compound & space group & method & magnetic moment per atom [μ_B/atom] \\
\hline
Ag$_{2}$MgSnSe$_{4}$ & I$\bar{4}$2m & r²SCAN+rVV10 & 0.0 \\